Calculated properties

formula & space group & method & remark & incompressibility [GPa] \\
\hline
C$_4$H$_4$I$_2$ZnN$_2$ & Imma & rVV10 & - & 18 \\
RuIr$_2$Si$_2$ & P$\bar{3}$m1 & GGA-PBEsol & - & 256 \\
CdZn4S2Se3 & Imm2 & GGA-PBEsol & - & 67 \\
Ba$_4$Ni & Pm$\bar{3}$m & MACE-MPA-0 (machine-learned potential) & - & 14 \\
MnOs$_6$Ga$_6$ & Immm & PET-OMat-S (machine-learned potential) & doubtful: it relaxed to a cell whose proportions differ from the given one's by over 8% & 170 \\
PdCoPt$_4$ & Pmmm & SevenNet-l3i5 (machine-learned potential) & - & 241 \\
IrRh$_6$In & P4/mmm & HSE06 hybrid DFT & - & 261 \\
Ag$_5$Si & Amm2 & PET-MAD-S 1.6 (machine-learned potential) & - & 92 \\